First-principles data

MnFeCo3Ni3 [P4mm] was studied in PET-OMat-S (machine-learned potential), where its frequency of the lowest Γ-point optical mode (negative values denote imaginary frequencies) equals 148.4 cm-1. Within GGA-PBE, Ga2Al2Sb3As [R3m] is found to have a frequency of the lowest Γ-point optical mode (negative values denote imaginary frequencies) of 38.94 cm-1. YSc4N5 [Immm] was studied in PET-MAD-S 1.6 (machine-learned potential), where its frequency of the lowest Γ-point optical mode (negative values denote imaginary frequencies) equals 154.1 cm-1. Measurements on ZnSiN2 (Pna21) find a refractive index of 2.205 (film, at 676.4 nm, along c, TE max guided mode, assumed to be n_z). Within GGA-PBEsol, ZnSiN2 [R-3m] is found to have a frequency of the lowest Γ-point optical mode (negative values denote imaginary frequencies) of 96.20 cm-1, a mean clamped-ion dielectric constant of 6.739, an isotropically averaged refractive index n(λ → ∞) of 2.596 and a refractive index difference n_e − n_o of 0.160. WMoGe2Si2 [Cm] was studied in PET-OMat-S (machine-learned potential), where its frequency of the lowest Γ-point optical mode (negative values denote imaginary frequencies) equals 101.0 cm-1. Within Stillinger-Weber (force field), CdHgSTe [R3m] (1.5 GPa) is found to have a frequency of the lowest Γ-point optical mode (negative values denote imaginary frequencies) of 56.16 cm-1. MgSnN2 [R3m] was studied in LDA (remark: doubtful), where its frequency of the lowest Γ-point optical mode (negative values denote imaginary frequencies) equals 134.0 cm-1. Pb5Sn2S5Se2 [R3m] was studied in PET-OMAD-S (machine-learned potential), where its frequency of the lowest Γ-point optical mode (negative values denote imaginary frequencies) equals 24.97 cm-1. SiC [P63/mmc] (ε_[11-20] = -1%, uniaxial) was studied in GGA-PBE, where its frequency of the lowest Γ-point optical mode (negative values denote imaginary frequencies) equals 157.0 cm-1. Within PET-OMat-S+D3(BJ) (machine-learned potential), NaFeN [P63mc] ((10-10) plane strained biaxially by +1%) is found to have a frequency of the lowest Γ-point optical mode (negative values denote imaginary frequencies) of 51.49 cm-1. Within PET-OMat-S (machine-learned potential), HfZrSi2O8 [Pmmm] is found to have a frequency of the lowest Γ-point optical mode (negative values denote imaginary frequencies) of -281.6 cm-1. ScInGaN3 [P3m1] was studied in GGA-PBEsol, where its frequency of the lowest Γ-point optical mode (negative values denote imaginary frequencies) equals 110.2 cm-1, its mean clamped-ion dielectric constant equals 9.469 and its isotropically averaged refractive index n(λ → ∞) equals 3.077.